{"compound": "VReS3Te", "space_group": "P3m1, trigonal", "system": "cell parameters taken from MoReS3Te", "method": "rMS-RPBEl", "computed band gap [eV]": 0.00}
{"compound": "Ba4N2FCl", "space_group": "R-3m, rhombohedral", "method": "r²SCAN", "remark": "doubtful", "total (electronic + ionic) dielectric constant": 72.1}
{"compound": "Ti2N2O", "space_group": "I4/mmm", "method": "DFT-LDA", "remark": "doubtful", "hole conductivity effective mass (directional harmonic mean) [m₀]": 0.500}
{"compound": "K2PtS2", "space_group": "Immm, orthorhombic", "system": "+3% (010) biaxial strain", "method": "WC", "computed band gap [eV]": 1.04}